Calculated properties

the aqueous conversion of [YF(H2O)7]²⁺ (dodecahedral, singlet) to [YF(H2O)8]²⁺ (capped square antiprismatic, singlet) (H₂O(l) used to balance the equation) was studied in LC-ωPBE-D3(BJ)/SMD//B3LYP-D4 with no outer waters (remark: not checked against measurements), where its standard Gibbs energy change at 25 °C equals 20.2 kJ/mol.
the aqueous conversion of [Cr(C2H7NO)(H2O)5]³⁺ (octahedral, quartet, ligand bound by 1 alcohol O, protonated at amine N) to [Cr(C2H7NO)(H2O)4]³⁺ (octahedral, quartet, ligand bound by 1 alcohol OH and 1 amine N, protonated at coordinated alcohol O) (balanced by liquid water; ligand, in any protonation state: ethanolamine) was studied in r²SCAN-D4/SMD//B3LYP-D4 with no outer waters (remark: not checked against measurements), where its standard Gibbs energy change at 25 °C equals 11.3 kJ/mol.